First-principles data

Compound & Space group & Case & Theory & Remark & Result \\
\hline
clean, distorted cubic TaN(100) surface & - & C atom (bonded to O and 2 C) of intact adsorbed hexafluoroacetylacetone (enol), coverage 0.65 per nm² & PBEsol ΔSCF on r2SCAN+rVV10 geometries & its lab check passed, but had no case like this; the thin slab distorts; the surface is metastable, as it has a lower form; the slab is probably too thin, so it may be 0.4 eV off & C 1s XPS peak position on a Fermi-referenced binding-energy scale calibrated with one measured line 286.50 eV \\
amorphous SiO2 with 4.1 OH per nm² & - & reaction O-H* + HfCp(NMe2)3 → O-Hf(C5H5)(NMe2)2* + HNMe2 (HfCp(NMe2)3 = (cyclopentadienyl)tris(dimethylamido)hafnium) at a full inhibitor layer of (dimethylamino)trimethylsilane (bound by SiMe3(NMe2) + H* → SiC3H9* + C2H7N; 2.8 per nm²), less one molecule per cell,, 1.45 nm² cell, gas at 10 Pa & transition-state theory on optB88-vdW//r2SCAN+rVV10 & not checked against measurements; one patch of a glass that a learned potential made; the slab has a lower form; with estimated vibrations & Arrhenius activation energy of the reaction from the adsorbed state at 250 °C 0.16 eV; log10 of the surface reaction rate constant relative to the adsorbed state, k in s⁻¹, T = 250 °C 9.9; log10 of the backward rate constant (s⁻¹) at 250 °C 11.2; log10 of the reaction probability per impingement at T = 250 °C -0.6 \\
hydroxylated monoclinic HfO2(-111), with 2.3 terminal OH and 2.3 bridging OH per nm² & - & Hf atom (bonded to 4 O, and to 2 O of the surface) of intact adsorbed Hf(OMe)4, coverage 0.76 per nm² & PBEsol ΔSCF on r2SCAN+rVV10 geometries & its lab check passed, but had no case like this; a bond of the surface opens; less sure for a transition metal in a compound & Hf 4f7/2 relative binding energy (substrate line set to zero) 0.08 eV \\
indium zinc oxide (amorphous, 1 In per 5 Zn) & - & Zn atom (with a share of the trapped electrons; neighbours O at 1.94, 1.98 and 2.06 Å; nearest metal In at 2.85 Å; 4.37 Å from the defect) at interstitial H (charge -1; as a hydroxyl; nearest metals Zn at 2.3 Å, Zn at 2.4 Å, Zn at 2.4 Å, Zn at 2.5 Å and In at 2.8 Å) & LAK ΔSCF on r2SCAN geometries & not checked against measurements; a learned potential made the glass; it may ionize in a larger cell; metals trap two of the electrons, and in HSE06 such forms are almost never as stable as charge +1; without the cell's charged background, about 0.2 eV higher per unit of positive charge & Zn 2p BE shift vs. mean Zn BE of the defect-free film -0.23 eV \\
CH3CNHCH2 adsorbed on Rh(111) & - & - & r2SCAN+rVV10//rev-vdW-DF2 & the same calculation in rev-vdW-DF2 missed its lab check; the slab's lower magnetic state isn't used & E$_f$ [CH$_4$(g)/NH$_3$(g)/H$_2$(g) reference] 2.37 eV \\
an N dangling bond (backed by three Ga) with added H near the interface of Al2SiO5 on GaN(0001) & - & 1.2 Å into the GaN from interface 2, the N face, (000-1), of GaN against Al2SiO5 & HISS & one site in one model; a lower structure may be missing; not checked against measurements & E$_{pass}$ (vs. H$_2$ molecules, E$_F$ at GaN midgap, exothermic if negative) -2.40 eV \\
Ru in place of one Rh atom 0.5 Å below the Si-terminated MnP-type RhSi(011) surface & - & axes b < a < c & BEEF-vdW on rescaled rev-vdW-DF2 geometries & the same calculation in rev-vdW-DF2 missed its lab check on pure metals & Ru_Rh defect formation energy with chemical potentials from solid Ru and solid Rh 0.80 eV; impurity segregation energy, E(this site) − E(same site type 3.3 Å deep) 0.27 eV \\
heavily doped GaAs (F-43m) with 1.56% substitution of Ga by Cd ([Cd] = 3.4×10²⁰ cm⁻³) & - & periodic array of neutral dopants, at the undoped r2SCAN lattice, no spin-orbit coupling & TASK on r2SCAN geometries & the same calculation in HSE06 missed its lab check & Burstein–Moss shift ΔE$_{BM}$ (undoped host, rigid bands, same hole concentration) 0.284 eV; optical effective mass of the undoped host at the same hole concentration in the rigid-band approximation 0.385 m_0; unscreened plasma energy E$_p$ for an equal density of holes in the frozen band structure of the undoped crystal 1.11 eV \\
tetragonal (P42/nmc) HfO2 with Al on 6.25% of the cation sites and compensating vacancies on 1.56% of the O sites & - & clamped to the polar phase's (001) plane at +3% biaxial strain, in its own lowest orientation, one quasi-random Hf30Al2O63 cell & HSE06 on r2SCAN+rVV10 geometries & not checked against measurements; the tetragonal cell is distorted, and is tetragonal only on average & theoretical bandgap (counting any defect levels) 5.8 eV \\
vacant O site near the boundary between non-crystalline Al$_2$O$_3$ and non-crystalline SiO$_2$ & - & 1.2 Å into the amorphous Al2O3 from interface 1, at a site bonded to 3 Al, Fermi level at the VBM of amorphous Al2O3, against O2 molecules & r2SCAN & one site in one model; not checked against measurements & E^f (q = +1) 4.22 eV; E^f (q = 0) 6.85 eV \\
tetragonal BaTiO$_3$ & - & Ru at an interstitial site & r2SCAN with HSE06 band edges & the perfect host is probably unstable at 0 K; a further charge may be stable; a lower state may be missing & highest stable defect charge state 4 e; lower end of the stable charge-state range 0.00 e \\
Os & P6$_3$/mmc, hexagonal & freestanding 2.38-nm-thick (0001)-oriented thin film, 11 atomic layers & r2SCAN & not checked against measurements & energy per atom relative to the bulk crystal at 0 K 0.235 eV/atom; excess energy normalized by the nominal surface area at 0 K 3.19 J m-2 \\
single gas-phase pair of neutral C and Ge atoms & - & lowest electronic state found, relative to the separate atoms & scalar-relativistic ωB97M-V & not checked against measurements & pair interaction energy at an interatomic distance of 1.5 Å -1.804 eV \\
SiClN(CH$_3$)$_2$ bound to the Si-terminated (210) face of TiSi (unit cell with b < c < a) & - & - & rev-vdW-DF2 & - & q$_{ads}$ (Bader) -0.38 e; work-function difference between the surface with and without the adsorbate, one adsorbate per 0.97 nm² -0.21 eV; maximum harmonic vibrational wavenumber of the adsorbate 3023 cm-1 \\
gas-phase dissociative electron attachment e⁻ + IMe → C4H5N2 (SMILES C[N+]1=[C-][N]C=C1) + CH3⁻ & - & parent molecule: 1,3-dimethylimidazol-2-ylidene & r2SCAN-D4//ωB97X-D3(BJ) & not checked against measurements & thermodynamic threshold energy at 0 K 2.99 eV \\
the gas-phase dissociative electron attachment e⁻ + GeH(NMe2)2 → GeH(NMe2) + NMe2⁻ & - & - & PBE0-D3(BJ)//ωB97X-D3(BJ) & not checked against measurements & thermodynamic threshold energy at 0 K 0.88 eV \\
TiN(100) (clean surface) & - & reaction iPrOH → C3H7O* + H* (by C-H scission, on the surface's metal atoms; iPrOH = isopropanol), 1.16 nm² cell, gas at 10 Pa & transition-state theory on rev-vdW-DF2//r2SCAN+rVV10 & this method missed its lab check on sticking probabilities; assumes that the H is carried off; its electronic state is in doubt; with estimated vibrations & log10 of the net turnover frequency in s⁻¹ at 150 °C, neglecting competing reactions -11.0; log10 of the net turnover frequency in s⁻¹ at 250 °C, neglecting competing reactions -8.8; log10 of the net turnover frequency in s⁻¹ at 350 °C, neglecting competing reactions -7.4; log10 of the net turnover frequency in s⁻¹ at 450 °C, neglecting competing reactions -6.3 \\
unsupported (100) thin film of β-phase (C2/m) Ga$_2$O$_3$ with a thickness of 6 cation layers & - & indexed on a 12.2 × 3.0 × 5.8 Å cell, 2×1 cell, with 2 NH3 taken up on each face per 35 Å² cell & PBEsol on r2SCAN+rVV10 geometries & not checked against measurements; some molecules are loosely bound and turn easily; sensitive to the arrangement of H & absolute vacuum-level difference between the two surfaces 0.00 eV \\
Mo & Im-3m & free-standing 2.23 nm thick (110) film, 10 atomic layers & PBEsol on rescaled r2SCAN geometries & - & density of states at the Fermi level 0.703 states/(eV atom) \\
zircon-type HfSiO$_4$ & - & Al dopant on a Si site, net spin 2 μB at charge +1 and 1 μB at charge 0 & DD-r2SCAN & the same atoms are lower as another defect; such values missed their lab check & effective phonon frequency ħΩ for charge state +1 in the +1/0 configuration coordinate diagram 29 meV; E$_{rel}$ (q = 0, from the q = +1 geometry) 1.30 eV; Huang–Rhys factor S for relaxation in charge state 0 from the geometry of charge state +1 33; effective phonon frequency ħΩ for charge state 0 in the +1/0 configuration coordinate diagram 33 meV \\
(0001) surface of β-Si$_3$N$_4$ bearing 6.0 NH$_2$ and 6.0 NH per square nanometer & - & band of the symmetric C-H stretch of CH3 bonded to N (mixed with the C-H stretch of CH2 bonded to C and N; one mode per cell) at the reacting site after the step N-H* + Hf(NEtMe)4 → N-Hf(NEtMe)3* + HNEtMe, 1.5 nm² cell & rev-vdW-DF2 & the product may have lower forms & mean bond distance of the stretching bonds 1.112 Å \\
the gas-phase reaction Rh(C5Me5)(cod) + H2 → RhH(cod) + C5Me5H & - & cod: 1,5-cyclooctadiene & r2SCAN-D4//PBE0-D3(BJ) & not checked against measurements & 298 K reaction enthalpy 215.9 kJ/mol \\
gas-phase reaction CH2CO → CH2 + CO & - & - & a collision-limit estimate on PBE0-D3(BJ) with Lindemann falloff & not checked against measurements; the products need a change of spin & upper bound on the rate constant as log10(k/s⁻¹), 300 °C, 100 Pa N$_2$ -18.8 \\
PtSe$_2$ monolayer supported on a polar α-In$_2$Se$_3$-like Ga$_2$Se$_3$ monolayer & - & 1×1 on 1×1 cells, the polar layer strained to fit, the polar layer's dipole away from PtSe2, which lies on its sixfold side & rev-vdW-DF2 & not checked against measurements & PtSe$_2$ VBM with respect to the vacuum level below the polar layer -4.470 eV; E$_{CBM}$(PtSe$_2$) − E$_{CBM}$(polar layer) 0.555 eV; PtSe$_2$ CB edge vs. vacuum below the polar layer -3.320 eV \\